* 10H-SiC (space group P3m1), +2% uniaxial strain along [1-100]: revPBE hole effective mass m_h* harmonically averaged over directions 0.657 m₀ [observed: unstrained SiC (4H, P63mc): hole mass = 1 m_e (density-of-states)]
* ordered PbZr0.5Ti0.5O3 (space group #25), under biaxial strain of +1% in the (001) plane: DFT (PBEsol) (remark: doubtful) hole effective mass m_h* harmonically averaged over directions 0.531 m₀
* SrAl2B2S7 (space group #155): PW91 (remark: doubtful) hole effective mass m_h* harmonically averaged over directions 3.636 m₀
* YAlO3 (space group #155), -3% strain applied along the [0001] axis: DFT (PBEsol) (remark: doubtful) hole effective mass m_h* harmonically averaged over directions 1.709 m₀
* GeO2 (space group #56): DFT (PBEsol) hole effective mass m_h* harmonically averaged over directions 2.714 m₀
* Ca2SrTi3O9 (space group #38), -4.5% strain applied along the [100] axis: DFT (PBE) hole effective mass m_h* harmonically averaged over directions 1.302 m₀
* Ga3P2As (space group #8): DFT (r2SCAN) hole effective mass m_h* harmonically averaged over directions 0.238 m₀
* α-NaS, under biaxial strain of -1% in the (0001) plane: GLLB-SC hole effective mass m_h* harmonically averaged over directions 1.217 m₀
* ordered HfS1.75Se0.25 (space group #156), (0001) plane strained biaxially by -2.25%, remaining dimensions unchanged: r²SCAN+rVV10 hole effective mass m_h* harmonically averaged over directions 0.338 m₀, energy difference ΔE with respect to the unstrained lattice 13.94 meV/atom, average in-plane stress (tensile positive) -4.431 GPa
* ordered Zn0.5Hg0.5S0.5Se0.5 (space group #156), P = 1 GPa: DFT (r2SCAN) hole effective mass m_h* harmonically averaged over directions 0.212 m₀
* matlockite-type BaFCl (space group P4/nmm), +1% uniaxial strain along [110]: DFT (PBE) hole effective mass m_h* harmonically averaged over directions 1.695 m₀, energy difference ΔE with respect to the unstrained lattice 0.322 meV/atom, axial stress under uniaxial loading (tensile positive) 0.449 GPa
* H2TeO4 (space group #19): DFT-LDA hole effective mass m_h* harmonically averaged over directions 4.487 m₀
* YSc6InN8 (space group C2/m), +2.4% uniaxial strain along [001], other dimensions held: DFT (PBE) hole effective mass m_h* harmonically averaged over directions 0.397 m₀, energy difference ΔE with respect to the unstrained lattice 6.470 meV/atom, axial stress under uniaxial loading (tensile positive) 7.017 GPa
* GeInSb3S7 (space group #156): rVV10 hole effective mass m_h* harmonically averaged over directions 0.786 m₀
* Sc2Ge2Te5 (space group #164), under biaxial strain of +0.5% in the (11-20) plane: rev-vdW-DF2 (remark: doubtful) hole effective mass m_h* harmonically averaged over directions 1.212 m₀
* LiScCoH5 (space group #129): PW91 (remark: doubtful: the gap is so narrow that the bands may be inverted) hole effective mass m_h* harmonically averaged over directions 0.525 m₀
* beta-BiI, (100) plane strained biaxially by +3.6%, remaining dimensions unchanged: r²SCAN+D3(BJ) (remark: doubtful) hole effective mass m_h* harmonically averaged over directions 0.467 m₀
* CaMg2PBi (space group P3m1): DFT (PBEsol) hole effective mass m_h* harmonically averaged over directions 0.202 m₀
* ordered Zr0.5Ti0.5O2 (space group #65), (001) plane strained biaxially by +1%, remaining dimensions unchanged: DFT-LDA hole effective mass m_h* harmonically averaged over directions 2.010 m₀
* WMo2S4Se2 (space group #156), +1.5% strain applied along the [1-100] axis: DFT (PBE) hole effective mass m_h* harmonically averaged over directions 0.877 m₀
* ordered Ge0.1Si0.9 (space group #44): GFN1-xTB (tight binding) hole effective mass m_h* harmonically averaged over directions 0.284 m₀
* Cd3Sn5O8 (space group #44): DFT-LDA (remark: doubtful: the gap is so narrow that the bands may be inverted) hole effective mass m_h* harmonically averaged over directions 0.474 m₀
* InGaO3 (space group #161), under biaxial strain of +1.5% in the (11-20) plane: DFT (PBE) (remark: doubtful) hole effective mass m_h* harmonically averaged over directions 1.545 m₀
* Li2PbGeSe4 (space group #82): DFT (PBEsol) hole effective mass m_h* harmonically averaged over directions 0.783 m₀
* Ti4PdPt3Ge4 (space group #215): DFT (PBEsol) hole effective mass m_h* harmonically averaged over directions 0.698 m₀, Hill shear modulus 61.96 GPa, Hill-averaged Young's modulus 165.0 GPa, elastic modulus C11 216.1 GPa, elastic modulus C12 136.6 GPa
* Sn2HfSiO8 (space group #3), same cell size and shape as Sn2GeSiO8: DFT (r2SCAN) (remark: doubtful) hole effective mass m_h* harmonically averaged over directions 2.197 m₀
* ordered Ge0.5Si0.5O2 (space group #150): DFT (PBE) (remark: doubtful) hole effective mass m_h* harmonically averaged over directions 2.200 m₀
* InGaP2 (space group P-4m2): DFT (PBE) hole effective mass m_h* harmonically averaged over directions 0.151 m₀, Hill shear modulus 39.01 GPa, Hill-averaged Young's modulus 97.99 GPa, elastic modulus C11 125.8 GPa, elastic modulus C12 24.59 GPa
* CdInAlO4 (space group R3m): DFT (PBE) (remark: doubtful: the differences between the cells may be largely numerical noise or rounding) hole effective mass m_h* harmonically averaged over directions 2.920 m₀
* Sc2InGaSe6 (space group R3): DFT (PBEsol) hole effective mass m_h* harmonically averaged over directions 0.763 m₀, Hill shear modulus 22.27 GPa, Hill-averaged Young's modulus 60.34 GPa, elastic modulus C11 102.8 GPa, elastic modulus C12 59.24 GPa
* TiSiO4 (space group #109), under biaxial strain of -1.5% in the (100) plane: DFT (PBEsol) hole effective mass m_h* harmonically averaged over directions 1.630 m₀
* KGeI3 (space group #160), same cell size and shape as TlGeI3: DFT (r2SCAN) hole effective mass m_h* harmonically averaged over directions 0.190 m₀